DFT results

Compound  Symmetry  System  Functional  Remark  Result
theta-Al2O3  C2/m  S on O's site next to a vacancy of O, in the lowest form on its migration path  PBEsol  not checked against measurements  lowest principal value of the elastic dipole (positive if it expands the crystal) (charge 0) 5.6 eV; middle principal value of the elastic dipole (positive if it expands the crystal) (charge 0) 6.0 eV; highest principal value of the elastic dipole (positive if it expands the crystal) (charge 0) 18.4 eV
4H-carborundum  P6_3mc  C-N pair (C_Si–N_C), in its lowest form at each charge  DD-r²SCAN  not checked against measurements  lowest principal value of the elastic dipole (positive if it expands the crystal) (charge -1, Fermi level at the valence band top) -18.9 eV; middle principal value of the elastic dipole (positive if it expands the crystal) (charge -1, Fermi level at the valence band top) -16.5 eV; highest principal value of the elastic dipole (positive if it expands the crystal) (charge -1, Fermi level at the valence band top) 4.8 eV
wurtzite gallium mononitride  -  Si-vacancy pair (Si_Ga–v_Ga), in its lowest form at each charge  HSE06  not checked against measurements  lowest principal value of the elastic dipole (positive if it expands the crystal) (charge -1, Fermi level at the valence band top) -6.0 eV; middle principal value of the elastic dipole (positive if it expands the crystal) (charge -1, Fermi level at the valence band top) -2.8 eV; highest principal value of the elastic dipole (positive if it expands the crystal) (charge -1, Fermi level at the valence band top) -1.2 eV
ferroelectric orthorhombic hafnium(IV) oxide  -  N-Ta pair (N_O–Ta_Hf), in its lowest form at each charge  DD-r²SCAN  the supercell may bias an open shell's anisotropy; not checked against measurements  lowest principal value of the elastic dipole (positive if it expands the crystal) (charge +1, Fermi level at the valence band top) -6.2 eV; middle principal value of the elastic dipole (positive if it expands the crystal) (charge +1, Fermi level at the valence band top) -2.8 eV; highest principal value of the elastic dipole (positive if it expands the crystal) (charge +1, Fermi level at the valence band top) 0.4 eV